When CsAuMgTe2 in Cmme (-1.5% biaxial strain in the (010) plane) is calculated with GGA-PBEsol, the theoretical bandgap is 1.95 eV.
When ZrRuGa in P-62m is calculated with HSE, the formation enthalpy is -0.80 eV per atom.
When yttrium orthovanadate (YVO4) in P4/nbm is calculated with PET-OMat-S (machine-learned potential), the isotropic average of the lattice thermal conductivity tensor at 300 K is 4.071 W/mK and the average lattice thermal conductivity of the isotopically pure crystal at 300 K is 4.074 W/mK. Experimentally, YVO4 (I41/amd) has a thermal conductivity of 9.5 W/(m K) (single crystal, along c, undoped, approximate literature average).
When Hf2Ti3Rh in R-3m is calculated with SevenNet-l3i5 (machine-learned potential), the elastic tensor component C44 is 26.14 GPa, the ν_VRH is 0.386, the isotropic aggregate VP is 4.304 km s⁻¹, the polycrystalline transverse sound velocity is 1.857 km s⁻¹ and the Debye temperature from elastic constants is 237.7 K.
We ran LDA on KRbCa2AsSb in P4mm and found that its elastic tensor component C33 is 38.16 GPa, its elastic tensor component C44 is 5.00 GPa, its ν_VRH is 0.312, its isotropic aggregate VP is 3.365 km s⁻¹, its polycrystalline transverse sound velocity is 1.757 km s⁻¹ and its Debye temperature from elastic constants is 179.5 K.
When ZnCd3S2Se2 in Cm is calculated with optB86b-vdW (remark: doubtful: it includes the strain energy of another functional's geometry), the formation energy referenced to the Cm phases of Cd2SSe and Zn2SSe is 13.60 meV per atom.
When calcium zirconate (CaZrO3) in R-3c is calculated with GGA-PBEsol, the orientationally averaged effective hole mass (harmonic average) is 0.740 m_0.
When palladium dioxide (PdO2) in P-3m1 is calculated with r2SCAN+D3(BJ), the volume per atom is 11.3 Å3/atom.
When Y5N4 in R-3m is calculated with r2SCAN+D3(BJ)-ATM, the DOS within ~0.2 eV of EF is 0.300 states/eV per atom.
We ran r²SCAN on Ca2Mg2Au4AlGa in C222 (biaxially strained by -4.5% in the (010) plane) and found that its lowest optical-branch frequency at the BZ center (negative for an imaginary mode) is 28.06 cm⁻¹.
We ran PBEsol+D3(BJ) on C3IN in P21/m (remark: doubtful: it relaxed to a cell whose proportions differ from the given one's by over 8%) and found that its volume per atom is 19.6 Å3/atom.
When Ti6Al3CN2 in C2/m is calculated with r2SCAN+D3(BJ), the volume per atom is 13.2 Å3/atom.
We ran GGA-PBEsol on WMoIrRu in Pmmm (remark: without LO-TO splitting) and found that its highest phonon wavenumber at q = 0 (without LO–TO splitting) is 208 cm⁻¹.
When Si2CGe in R3m is calculated with r²SCAN, the a is 3.466 Å, the lattice parameter c is 35.12 Å, the D_calc is 3.840 g cm⁻³ and the mean NN distance is 2.053 Å.
We ran r²SCAN on WRuCoPt in Pmmm (remark: without LO-TO splitting) and found that its highest phonon wavenumber at q = 0 (without LO–TO splitting) is 226 cm⁻¹.
We ran r²SCAN on NbPd in Pmma and found that its formation enthalpy is -0.27 eV per atom.
We ran MACE-MPA-0 (machine-learned potential) on SrCaO2 in P4/mmm and found that its formation enthalpy is -2.93 eV per atom.
We ran GGA-PBEsol on AlInO2 in I4mm (uniaxial strain ∥ [110]: +2%, transverse dimensions constant) (remark: without LO-TO splitting) and found that its highest phonon wavenumber at q = 0 (without LO–TO splitting) is 602 cm⁻¹.
When VPt2S5Se in P3m1 is calculated with r2SCAN+D3(BJ), the total magnetic moment per atom is 0.12 μB per atom.
When Au2AgZn in P4/mmm (at 12 GPa) is calculated with GGA-PBEsol, the volume per atom is 15.0 Å3/atom.
When Ba3SrPt4Ni4 in Pmm2 is calculated with r²SCAN, the DOS within ~0.4 eV of EF is 0.569 states/eV per atom, the highest Γ-point phonon frequency of the simulation cell is 172.0 cm⁻¹ and the formation energy referenced to the Imma phases of SrPtNi and BaPtNi is 6.827 meV per atom.
When GaAl6BN8 in F-43m (at 4.5 GPa) is calculated with WC, the theoretical bandgap is 3.14 eV.
When Y2CoGe3 in Cm is calculated with N12, the formation enthalpy is -0.77 eV per atom.
We ran r²SCAN on K2Ag2ThS4 in C2/m (+1.6% axial strain in the [100] direction) and found that its E(ε) − E(0) is 1.417 meV per atom and its uniaxial stress (tension positive) is 1.119 GPa.
When RbLi2BiBr3Cl3 in P1 (biaxially strained by -1% in the (100) plane) is calculated with GW (G0W0 from r2SCAN), the theoretical Eg^dir is 5.775 eV.
We ran PET-OMat-S (machine-learned potential) on chalcopyrite AgGaS2 in I-42d (-1.5% biaxial strain in the (110) plane) and found that its E(ε) − E(0) is 2.936 meV per atom and its mean in-plane stress σ∥ (positive = tensile) is -1.474 GPa.
We ran PET-OMat-S (machine-learned potential) on CdV2O4 in Fd-3m (remark: not the ground state) and found that its lowest optical-branch frequency at the BZ center (negative for an imaginary mode) is 127.9 cm⁻¹.
When MoRh2Al in P4/mmm is calculated with OFR2, the volume per atom is 13.7 Å3/atom.
When Cd2Br3Cl3 in C2 (at 0.5 GPa) is calculated with PET-OMAD-S (machine-learned potential), the volume per atom is 30.0 Å3/atom.
When Ti4N2PAs in P-6m2 is calculated with GGA-PBEsol, the lowest optical-branch frequency at the BZ center (negative for an imaginary mode) is 147.7 cm⁻¹.
When AuAsTe4 in C2/m is calculated with r²SCAN, the DOS within ~0.2 eV of EF is 0.484 states/eV per atom.
We ran r²SCAN on Mg4NiRh in Cmmm (-2% biaxial strain in the (010) plane) (remark: without LO-TO splitting) and found that its highest phonon wavenumber at q = 0 (without LO–TO splitting) is 329 cm⁻¹.